InLiF$_4$ (space group P312) by r²SCAN => theoretical minimum direct energy gap 5.20 eV
CoO(OH) (space group Pmn21), no spin by r2SCAN+rVV10 => theoretical minimum direct energy gap 1.57 eV
tetragonal barium titanate by HSE => theoretical minimum direct energy gap 3.77 eV [measured: smallest direct gap 3.13 eV (tetragonal, single crystal, 298 K, from k^2 extrapolation, optical absorption edge)]
ZnKP (space group P6$_3$/mmc) by HSE => theoretical minimum direct energy gap 1.76 eV
SnPb$_3$Te$_4$ (space group P4/mmm) by HSE => theoretical minimum direct energy gap 0.71 eV
boron oxyfluoride (space group P6$_3$/m) by r2SCAN+rVV10 => theoretical minimum direct energy gap 9.21 eV
KCdInP2 (space group I-4m2) by HSE => theoretical minimum direct energy gap 0.98 eV
tungsten trioxide (space group I23) by HSE => theoretical minimum direct energy gap 3.04 eV [measured: WO3 (P21/c): smallest direct gap 3.5 eV (direct optical gap, photoelectrochemical)]
NbY$_2$LiO$_6$ (space group P2$_1$/c) by HSE => theoretical minimum direct energy gap 5.29 eV
Tc$_3$S$_2$Br$_5$ (space group R3) by HSE => theoretical minimum direct energy gap 1.95 eV
dicalcium germanide (space group Pnma) by HSE => theoretical minimum direct energy gap 0.75 eV, density 3.00 g/cm^3, energy relative to competing phases -66 meV atom⁻¹
TaLaRa$_2$O$_6$ (space group R3) by r2SCANh => theoretical minimum direct energy gap 5.05 eV, density 8.19 g/cm^3, energy relative to competing phases 152 meV atom⁻¹
BiS$_9$ (space group P321), non-spin-polarized by r²SCAN => theoretical minimum direct energy gap 1.48 eV
TiLa$_2$CaO$_6$ (space group P2$_1$/c) by r2SCANh => theoretical minimum direct energy gap 4.74 eV, density 5.68 g/cm^3, energy relative to competing phases 5 meV atom⁻¹
K2BaBr4 (space group I-42d) by HSEsol => theoretical minimum direct energy gap 5.58 eV, density 3.86 g/cm^3, energy relative to competing phases 10 meV atom⁻¹
iron antimonate (space group P2/c) by r²SCAN => theoretical minimum direct energy gap 1.80 eV
ThMnSe$_3$ (space group Cmcm) by r2SCAN+rVV10 => theoretical minimum direct energy gap 1.08 eV
BiMgNa (space group P4/nmm) by HSE => theoretical minimum direct energy gap 0.74 eV
Al$_2$Sr$_3$N$_4$ (space group Pnna) by HSE => theoretical minimum direct energy gap 3.12 eV, density 4.41 g/cm^3, energy relative to competing phases -29 meV atom⁻¹ [measured: Al2Sr3N4 (orthorhombic): density 4.38 g/cm³ (single crystal, calculated from lattice parameters)]
ordered Ge$_{0.5}$Si$_{1.5}$Te$_3$ (space group R$\bar{3}$m) by GGA-PBE => theoretical minimum direct energy gap 1.12 eV
NbBiSiO$_6$ (space group P312) by r²SCAN => theoretical minimum direct energy gap 2.59 eV
PbAlSrH (space group P3m1) by r2SCANh => theoretical minimum direct energy gap 1.29 eV, density 5.84 g/cm^3, energy relative to competing phases -30 meV atom⁻¹
Bi$_2$Au$_3$Rb$_2$Cs (space group P6$_3$/mmc) by HSE => theoretical minimum direct energy gap 1.18 eV
cesium hexafluoroantimonate (space group Fm$\bar{3}$m) by GGA-PBE => theoretical minimum direct energy gap 5.40 eV